Crystal	System	Functional	Remark	Result
the reaction HCOOH* + F* → HCOO* + HF* on Ir(211)	-	optB88-vdW//rev-vdW-DF2	not checked against measurements	reaction energy for separately adsorbed reactants and products -0.33 eV
the reaction CH3C(C)C(CH2)CH3* → CH3C(C)C(CH)CH3* + H* on Ru(0001)	-	RPBE//rev-vdW-DF2	not checked against measurements	reaction energy for separately adsorbed reactants and products -0.53 eV
bare TiN(100)	reaction MoF6 → MoF6* (between the inhibitors) at a full inhibitor layer of butanal (bound by butanal → C4H7O* + ½ H2; 5.6 per nm²), less one molecule per cell,, 1.78 nm² cell	r²SCAN+rVV10	not checked against measurements	final-state energy with products adsorbed, relative to reactants at infinite separation -3.92 eV
clean Pt(111)	reaction HfCl4 → HfCl3* + Cl* at a full inhibitor layer of bis(dimethylamino)dimethylsilane (bound by SiMe2(NMe2)2 → SiC6H17N2* + ½ H2; 1.2 per nm²), less one molecule per cell,, supercell area of 1.67 nm²	rev-vdW-DF2//r²SCAN+rVV10	not checked against measurements	final-state energy with products adsorbed, relative to reactants at infinite separation -1.77 eV
reaction ScCp2Cl* + Al(N(CH3)2)2* → ScCp2* + Al(N(CH3)2)2Cl* on Al/Sc-terminated Al3Sc(111)	-	r²SCAN+rVV10//rev-vdW-DF2	this method puts whole depositions too far uphill	reaction energy for separately adsorbed reactants and products -0.10 eV
fragmentation of surface-bound Mo(HBr)(NH$_2$)Br$_3$ into surface-bound Mo(NH$_2$)Br$_3$ and HBr on the (001) face of beta-Mo$_2$N terminated by molybdenum and nitrogen	-	rev-vdW-DF2	this method puts whole depositions too far uphill	reaction energy for separately adsorbed reactants and products -0.18 eV
amorphous SiO2 with 4.1 OH per nm²	reaction O-H* + SiMe3(NEt2) → O-SiMe3* + HNEt2 (SiMe3(NEt2) = (diethylamino)trimethylsilane), 1.45 nm² cell	rev-vdW-DF2//r²SCAN+rVV10	not checked against measurements; one patch of a glass that a learned potential made; the reference surface relaxed to a lower form; the slab has a lower form	final-state energy with products adsorbed, relative to reactants at infinite separation -1.46 eV; energy of the separated products relative to the separated reactants -0.95 eV; gaseous product desorption energy 0.51 eV
a-HfO$_2$ with an OH site density of 6.7 sites/nm²	reaction O-H* + HfCp(NMe2)3 → O-Hf(C5H5)(NMe2)2* + HNMe2 (HfCp(NMe2)3 = (cyclopentadienyl)tris(dimethylamido)hafnium) at a full inhibitor layer of butylphosphonic acid (bound by BuPO3H2 + OH* → PC4H10O3* + H2O; 3.3 per nm²), less one molecule per cell,, supercell area of 1.19 nm²	optB88-vdW//r²SCAN+rVV10	not checked against measurements; one patch of a glass that a learned potential made	final-state energy with products adsorbed, relative to reactants at infinite separation -1.51 eV; energy of the separated products relative to the separated reactants -1.30 eV
model native oxide of Mo: a-MoO$_3$, 4.1 OH nm⁻²	reaction O-H* + MoOCl4 → O-MoOCl3* + HCl, supercell area of 1.46 nm²	r²SCAN+rVV10	not checked against measurements; one patch of a glass that a learned potential made	energy of the separated products relative to the separated reactants -0.13 eV
Mo(CH$_2$CHCH$_2$)(CO)* dissociation into Mo(CO)* and CH$_2$CHCH$_2$* on Mo(321)	-	rev-vdW-DF2	this method puts whole depositions too far uphill	reaction energy for separately adsorbed reactants and products 0.13 eV
CH$_3$CHCHCH$_2$* → CH$_2$CHCHCH$_2$* + H* on Rh(111)	-	RPBE//rev-vdW-DF2	not checked against measurements	reaction energy for separately adsorbed reactants and products -0.04 eV
clean Co(0001)	reaction Ru(tmm)(CO)3 → Ru(tmm)(CO)2* + CO* (Ru(tmm)(CO)3 = tricarbonyl(trimethylenemethane)ruthenium) at a full inhibitor layer of 3-hexyne (bound by hexyne → C6H9* + ½ H2; 3.4 per nm²), supercell area of 1.47 nm²	optB88-vdW//r²SCAN+rVV10	not checked against measurements	final-state energy with products adsorbed, relative to reactants at infinite separation -0.43 eV
elementary step Rh(CH$_3$CH(CH$_2$)CH$_3$)F$_3$* → RhF$_3$* + CH$_3$CH(CH$_2$)CH$_3$* over Al–Rh-terminated RhAl(110)	-	rev-vdW-DF2	this method puts whole depositions too far uphill	reaction energy for separately adsorbed reactants and products 1.16 eV
MoSi$_2$(10$\bar{1}$1) surface reaction CH$_2$CH* → C$_2$H$_2$* + H* (hexagonal crystal structure, Si-terminated slab)	-	r²SCAN+rVV10//rev-vdW-DF2	not checked against measurements	reaction energy for separately adsorbed reactants and products -0.26 eV
SiH$_3$SiHSiH$_3$(ads) → SiH$_3$SiH(ads) + SiH$_3$(ads) on mixed-terminated (Co/Si) CoSi$_2$(110)	-	optB88-vdW//rev-vdW-DF2	not checked against measurements; an adsorbate has partly split	reaction energy for separately adsorbed reactants and products -0.52 eV
the reaction Al(Me-amd)(CH3)2* → Al(CH3)2* + Me-amd* on Al/Ni-terminated NiAl(110)	Me-amd: N,N'-dimethylacetamidinate	optB88-vdW//rev-vdW-DF2	this method puts whole depositions too far uphill	reaction energy for separately adsorbed reactants and products 0.22 eV